[r2SCAN+rVV10] In/Au(111) (single adatom, B step, triangular microfacet) (remark: this method missed its lab check on barriers): terrace migration energy for hopping, upper terrace = 0.073 eV, activation energy for adatom hopping along the foot of the step = 0.183 eV, hopping barrier for interlayer transport down the step, measured from the upper-edge site = 0.192 eV, Ehrlich–Schwöbel barrier via hopping (saddle-point energy at the step minus that on the terrace) = 0.128 eV, step-descent barrier by exchange, from the upper step edge = 0.181 eV, Ehrlich–Schwoebel barrier for exchange (step-descent saddle energy minus terrace saddle energy) = 0.118 eV
[r2SCAN+rVV10] Au/Pt(111) (single adatom, B step, triangular microfacet) (remark: this method missed its lab check on barriers; the slab's magnetism may be an artefact): terrace migration energy for hopping, upper terrace = 0.158 eV, activation energy for adatom hopping along the foot of the step = 0.451 eV, hopping barrier for interlayer transport down the step, measured from the upper-edge site = 0.353 eV, Ehrlich–Schwöbel barrier via hopping (saddle-point energy at the step minus that on the terrace) = 0.034 eV
[PBEsol] a single Pd adatom at a B step (with a triangular microfacet) of Cu(111) (remark: the same calculation in r2SCAN+rVV10 missed its lab check on barriers): terrace migration energy for hopping, upper terrace = 0.044 eV, activation energy for adatom hopping along the foot of the step = 0.412 eV, hopping barrier for interlayer transport down the step, measured from the upper-edge site = 0.784 eV, Ehrlich–Schwöbel barrier via hopping (saddle-point energy at the step minus that on the terrace) = 0.715 eV, step-descent barrier by exchange, from the upper step edge = 0.102 eV, Ehrlich–Schwoebel barrier for exchange (step-descent saddle energy minus terrace saddle energy) = 0.033 eV
[RPBE] isolated Zn adatom at the A step of stepped Al(111) (square microfacet) (remark: the same calculation in r2SCAN+rVV10 missed its lab check on barriers): terrace migration energy for hopping, upper terrace = 0.038 eV, activation energy for adatom hopping along the foot of the step = 0.262 eV, hopping barrier for interlayer transport down the step, measured from the upper-edge site = 0.098 eV, Ehrlich–Schwöbel barrier via hopping (saddle-point energy at the step minus that on the terrace) = 0.034 eV, step-descent barrier by exchange, from the upper step edge = 0.051 eV, Ehrlich–Schwoebel barrier for exchange (step-descent saddle energy minus terrace saddle energy) = -0.013 eV